1. trigonal Zn6S5Se (P3m1, no. 156), As substitutional on S (site 3 of 5), site fraction 1/20: PBE (remark: doubtful: the moment doesn't fit the electron count, so bands are partly filled on this k-mesh) total magnetization of the cell 0.529 Bohr magnetons, highest spin moment of any atom 0.133 Bohr magnetons
2. triclinic CdIn2SeS3 (P1, no. 1): r2SCAN conduction-band effective mass 0.20 m0
3. AuGaAl (R-3m), Pt substituting for Au, 1 in 8: PBEsol near-Fermi-level density of states (DOS, window half-width ≈ 0.4 eV) 0.285 states/eV per atom
4. orthorhombic SrPb (Cmcm, no. 63): PBEsol near-Fermi-level density of states (DOS, window half-width ≈ 0.2 eV) 0.446 states/eV per atom
5. hexagonal WN (tungsten mononitride) (P63/mmc, no. 194), neutral vacant N site, 32-site supercell: PBEsol average outward relaxation of the first-neighbor shell around the defect -0.030 Å, maximum displacement of a host atom from its unrelaxed position 0.043 Å
6. TiPBr, neutral P-on-Ti antisite defect in a sheet, relative to the pure elements, supercell of 36 atoms: PBEsol formation energy 1.97 eV
7. trigonal HgZn5S3Se3 (P3m1, no. 156): PBEsol formation energy per atom -0.63 eV per atom
8. cubic ZrIn3CN3 (Pm-3m, no. 221): LDA (remark: doubtful: it includes the strain energy of another functional's geometry) energy of mixing ΔE_mix (reference states: In4CN3 and Zr4CN3, both in space group Pm-3m) 58.27 meV/atom
9. cuprite (cuprous oxide), Hg substitutional on Cu, site fraction 1/16: PBE+U (remark: doubtful) total magnetization of the cell 0.405 Bohr magnetons, highest spin moment of any atom 0.060 Bohr magnetons
10. monoclinic InBr3 (indium(III) bromide) (C2/m, no. 12), nanosheet, layer count 2: LDA (remark: doubtful: it includes the strain energy of another functional's geometry) cleavage energy Ecl 0.21 J/m²
11. InAlPAs (R3m), Sn substituting for In, 1 in 7: PBEsol substitution energy E_sub 1.13 eV
12. rhombohedral Hf2CH (R-3m, no. 166): PBE near-Fermi-level density of states (DOS, window half-width ≈ 0.4 eV) 0.456 states/eV per atom
13. diamond cubic Si (Fd-3m), (110) surface, 9.7 Å film, hydrogen-capped: LDA conduction band minimum below the vacuum level 3.66 eV
14. orthorhombic TiNiGeSi (Pmn21, no. 31): MACE-MPA-0 (machine-learned potential) bulk modulus B0 140 GPa
15. orthorhombic ZrSSe(110) surface (Imma, no. 74), 10.7-Å-thick slab: PET-OMat-S (machine-learned potential) γ_surf 0.40 J/m²
16. rhombohedral HfZrCO (R3m, no. 160): r2SCAN+SOC near-Fermi-level density of states (DOS, window half-width ≈ 0.4 eV) 0.275 states/eV per atom
17. trigonal Ga2AlP2As (P3m1, no. 156), neutral vacant As site, relative to the pure elements, supercell of 24 atoms: r2SCAN (remark: doubtful) formation energy 4.16 eV
18. orthorhombic W3GeSi5(010) surface (Fmm2, no. 42), 6.9-Å-thick slab: LDA (remark: doubtful: it includes the strain energy of another functional's geometry) γ_surf 2.64 J/m²
19. orthorhombic Ti4N4Cl3Br (Fmm2, no. 42), nanosheet, 1 monolayer: vdW-DF2 (remark: doubtful) conduction band minimum below the vacuum level 6.14 eV
20. trigonal MgCdS2(11-20) surface (P3m1, no. 156), 6.2-Å-thick slab: PBE+D3(BJ) E_vac − E_VBM 6.20 eV
21. monoclinic Al4N3P (Pm, no. 6), biaxially strained by +1.5% in the ordered crystal's own (001) plane: HSE06@PBE calculated maximum gap around the Fermi energy 1.399 eV, calculated HOMO-LUMO energy gap ΔEHL 1.399 eV
22. beta-quartz germanium dioxide: r2SCAN (remark: doubtful) direction-averaged hole mass mh (harmonic mean) 3.520 m0
23. tetragonal CrTaO4 (chromium tantalate) (I41md, no. 109): HSE03 net magnetization 0.50 μ_B/atom
24. Ir2Pb2O7 (Fd-3m), neutral Ir interstitial, 44-atom cell, from the pure elements: PBEsol formation energy 5.90 eV
25. rhombohedral BiInSe2Te (R3m, no. 160), nanosheet, 1 monolayer: PBE+D3(BJ) E_vac − E_VBM 5.27 eV
26. hexagonal HfMoN2 (P-6m2, no. 187): PBEsol near-Fermi-level density of states (DOS, window half-width ≈ 0.4 eV) 0.424 states/eV per atom
27. Co3InSnS2 (R-3m), neutral S-on-In antisite, 28-atom cell, from the pure elements: PBEsol formation energy 1.29 eV
28. rhombohedral BiSbSeTe2 (R3m, no. 160): PBE+D3 lowest zone-centre optic mode frequency (negative when imaginary) 48.12 cm^-1
29. W5Ge2Si8 (I4mm): PBEsol near-Fermi-level density of states (DOS, window half-width ≈ 0.4 eV) 0.158 states/eV per atom
30. rocksalt cadmium sulfide(001) surface, 10.8-Å-thick slab: HSE06 calculated band gap 1.32 eV; vs observed: bulk CdS (hexagonal, P63mc): band gap 2.42 eV
31. Zn4Se3S (P-43m): PET-OMat-S (machine-learned potential) energy of mixing ΔE_mix (reference states: ZnS and ZnSe, both in space group F-43m) 7.220 meV/atom
32. tetragonal Al2SbAs (P-4m2, no. 115), Hg substitutional on Al, 5% Hg doping: PBE+D3(BJ) (remark: doubtful: the moment doesn't fit the electron count, so bands are partly filled on this k-mesh) total magnetization of the cell 0.550 Bohr magnetons, highest spin moment of any atom 0.149 Bohr magnetons